Computed values

At the harmonic transition-state theory on RPBE//rev-vdW-DF2 level, the elementary step CH3CHCHN(CH3)CH3* → N(CH3)2* + CH3CHCH* over (Ni,Si)-terminated NiSi(010) indexed with b < a < c shows a log10 of the forward rate constant in s⁻¹ at 200 °C of 7.2, a log10 of the forward rate constant in s⁻¹ at 300 °C of 8.4, a log10 of the forward rate constant in s⁻¹ at 400 °C of 9.3, a log10(k_rev/s⁻¹) at 300 °C, per site at unit coverages of 1.9 and a base-10 logarithm of the reactive sticking coefficient at 300 °C of -8.2. According to harmonic transition-state theory on optB88-vdW//rev-vdW-DF2, the reaction CH2CCH2* → CH2CCH* + H* on Al-terminated NiAl(100) (remark: the same calculation in rev-vdW-DF2 missed its lab check on barriers) has a log10 of the forward rate constant in s⁻¹ at 200 °C of 3.8, a log10 of the forward rate constant in s⁻¹ at 300 °C of 5.4, a log10 of the forward rate constant in s⁻¹ at 400 °C of 6.5, a log10(k_rev/s⁻¹) at 300 °C, per site at unit coverages of 2.3 and a base-10 logarithm of the reactive sticking coefficient at 300 °C of 0.0. At the harmonic transition-state theory on rev-vdW-DF2 level, the elementary step *SiHN(CH3)2 → *SiN(CH3)2 + *H on tetragonal-phase MoSi2(110) with mixed Mo/Si termination (remark: this method missed its lab check on barriers) shows a log10 of the forward rate constant in s⁻¹ at 200 °C of 13.0, a log10 of the forward rate constant in s⁻¹ at 300 °C of 13.1, a log10 of the forward rate constant in s⁻¹ at 400 °C of 13.1 and a log10(k_rev/s⁻¹) at 300 °C, per site at unit coverages of 12.7. At the harmonic transition-state theory on r²SCAN+rVV10//rev-vdW-DF2 level, the elementary step cyclo[C(CHO)CHCHCHCH]* → cyclo[C(CO)CHCHCHCH]* + H* on the Ir(100) surface (remark: the same calculation in rev-vdW-DF2 missed its lab check on barriers) shows a log10 of the forward rate constant in s⁻¹ at 200 °C of 7.4, a log10 of the forward rate constant in s⁻¹ at 300 °C of 8.4, a log10 of the forward rate constant in s⁻¹ at 400 °C of 9.1 and a log10(k_rev/s⁻¹) at 300 °C, per site at unit coverages of 5.1. According to harmonic transition-state theory on optB88-vdW//rev-vdW-DF2, decomposition of adsorbed HCOOH to adsorbed HCO and adsorbed OH on the Rh(100) surface (remark: the same calculation in rev-vdW-DF2 missed its lab check on barriers) has a log10 of the forward rate constant in s⁻¹ at 200 °C of 8.6, a log10 of the forward rate constant in s⁻¹ at 300 °C of 9.1, a log10 of the forward rate constant in s⁻¹ at 400 °C of 9.4, a log10(k_rev/s⁻¹) at 300 °C, per site at unit coverages of 3.9 and a base-10 logarithm of the reactive sticking coefficient at 300 °C of -0.4. According to harmonic transition-state theory on optB88-vdW//rev-vdW-DF2, the reaction Ru(C6H6)(chd)* + O* → Ru(cyclo[CCHCHCHCHCH])(chd)* + OH* on Ru(10-15) precovered with 5.9 O per nm² (1.69 nm² cell, chd: 1,3-cyclohexadiene) (remark: the same calculation in rev-vdW-DF2 missed its lab check on clean surfaces' barriers; the layer rearranges into a higher form than its reference, and a lower one may exist; an adsorbate's ring lies on the surface, and has nearly left its metal; the search may have missed a lower arrangement of the layer; may be too fast, as any rise to the separated fragments isn't counted) has a log10 of the forward rate constant in s⁻¹ at 200 °C, per site at unit coverages of 0.4, a log10 of the forward rate constant in s⁻¹ at 300 °C, per site at unit coverages of 2.6 and a log10 of the forward rate constant in s⁻¹ at 400 °C, per site at unit coverages of 4.2. According to harmonic transition-state theory on RPBE//rev-vdW-DF2, the reaction HCOOH* → HCO* + OH* on Mo(321) precovered with 2.4 (Cp) per nm² (1.67 nm² cell) (remark: the layer has a lower arrangement that the search missed) has a log10 of the forward rate constant in s⁻¹ at 200 °C of 13.0, a log10 of the forward rate constant in s⁻¹ at 300 °C of 13.1 and a log10 of the forward rate constant in s⁻¹ at 400 °C of 13.1. According to harmonic transition-state theory on optB88-vdW//rev-vdW-DF2, the reaction SiF2CH3* → SiFCH3* + F* on Pt(111) (remark: the same calculation in rev-vdW-DF2 missed its lab check on barriers) has a log10 of the forward rate constant in s⁻¹ at 200 °C of -4.9, a log10 of the forward rate constant in s⁻¹ at 300 °C of -1.8, a log10 of the forward rate constant in s⁻¹ at 400 °C of 0.3 and a log10(k_rev/s⁻¹) at 300 °C, per site at unit coverages of 11.4. According to harmonic transition-state theory on rev-vdW-DF2, the reaction Al(N(CH3)2)3* → Al(N(CH3)2)2* + N(CH3)2* on Al-terminated θ-CuAl2(001) precovered with 2.2 hfac per nm² (1.83 nm² cell, hfac: hexafluoroacetylacetonate) (remark: this method missed its lab check on clean surfaces' barriers; the surface itself rearranges; the layer rearranges into a higher form than its reference, and a lower one may exist; the layer has a lower arrangement that the search missed; the search may have missed a lower arrangement of the layer; may be too fast, as any rise to the separated fragments isn't counted) has a log10 of the forward rate constant in s⁻¹ at 200 °C of -5.2, a log10 of the forward rate constant in s⁻¹ at 300 °C of -2.1 and a log10 of the forward rate constant in s⁻¹ at 400 °C of 0.0. At the harmonic transition-state theory on optB88-vdW//rev-vdW-DF2 level, Zr(CH3)2* ⟶ Zr(CH2)(CH3)* + H* on the Si-terminated ZrSi2(021) surface (c < a < b) (remark: the same calculation in rev-vdW-DF2 missed its lab check on barriers) shows a log10 of the forward rate constant in s⁻¹ at 200 °C of 4.8, a log10 of the forward rate constant in s⁻¹ at 300 °C of 6.0, a log10 of the forward rate constant in s⁻¹ at 400 °C of 6.9 and a log10(k_rev/s⁻¹) at 300 °C, per site at unit coverages of -0.2. At the harmonic transition-state theory on RPBE//rev-vdW-DF2 level, the Al(CH3)2Cl2 + RuCl3 → Ru(CH3)Cl3 + Al(CH3)Cl2 reaction with all species adsorbed on Al/Ru-terminated RuAl(110) (remark: a bond is so stretched that an adsorbate may be little more than its pieces; close to its periodic image, so may depend on the cell's size; only an estimate, as no saddle converged) shows a log10 of the forward rate constant in s⁻¹ at 200 °C, per site at unit coverages of 10.0, a log10 of the forward rate constant in s⁻¹ at 300 °C, per site at unit coverages of 10.3 and a log10 of the forward rate constant in s⁻¹ at 400 °C, per site at unit coverages of 10.5. At the harmonic transition-state theory on rev-vdW-DF2 level, the reaction Ti(CH3)2Cp2* → Ti(CH2)(CH3)Cp2* + H* on Si-terminated C54-TiSi2(111) precovered with 8.8 Si per nm² (1.82 nm² of surface per periodic cell) (remark: this method missed its lab check on clean surfaces' barriers; a pose with a barely broken bond is lower; an adsorbed state may be short-lived; the search may have missed a lower arrangement of the layer; only an estimate, as no saddle converged; may be too fast, as any rise to the separated fragments isn't counted) shows a log10 of the forward rate constant in s⁻¹ at 200 °C of 6.5, a log10 of the forward rate constant in s⁻¹ at 300 °C of 7.3 and a log10 of the forward rate constant in s⁻¹ at 400 °C of 8.0. At the harmonic transition-state theory on rev-vdW-DF2 level, the reaction Hf(N(CH3)2)3(NH3)* → Hf(HN(CH3)2)(N(CH3)2)2(NH2)* on Hf/N-terminated HfN(100) (remark: this method missed its lab check on barriers) shows a log10 of the forward rate constant in s⁻¹ at 200 °C of 5.4, a log10 of the forward rate constant in s⁻¹ at 300 °C of 6.9, a log10 of the forward rate constant in s⁻¹ at 400 °C of 7.9 and a log10 kr (s⁻¹) for the reverse reaction at 300 °C of 1.9. According to harmonic transition-state theory on optB88-vdW//rev-vdW-DF2, the reaction Ru(Me-amd)2(CO)2* → Ru(CH3NC(CH3)NCH2)(Me-amd)(CO)2* + H* on Ru/Si-terminated CsCl-type RuSi(110) (Me-amd: N,N'-dimethylacetamidinate) (remark: the same calculation in rev-vdW-DF2 missed its lab check on barriers; the barrier may be too low, as DFT didn't follow the whole path) has a log10 of the forward rate constant in s⁻¹ at 200 °C of 2.6, a log10 of the forward rate constant in s⁻¹ at 300 °C of 4.2, a log10 of the forward rate constant in s⁻¹ at 400 °C of 5.3, a log10(k_rev/s⁻¹) at 300 °C, per site at unit coverages of -6.6 and a base-10 logarithm of the reactive sticking coefficient at 300 °C of -6.4. According to harmonic transition-state theory on optB88-vdW//rev-vdW-DF2, SiI3OC(CH3)(CHC(CH3)(O))(a) → acac(a) + SiI3(a) on CoSi2 (110) with Co/Si termination (acac: acetylacetonate) (remark: the same calculation in rev-vdW-DF2 missed its lab check on barriers; a lower, chelated state may have been missed; a lower path, on which other bonds change too, may exist) has a log10 of the forward rate constant in s⁻¹ at 200 °C of 7.8, a log10 of the forward rate constant in s⁻¹ at 300 °C of 8.7 and a log10 of the forward rate constant in s⁻¹ at 400 °C of 9.4.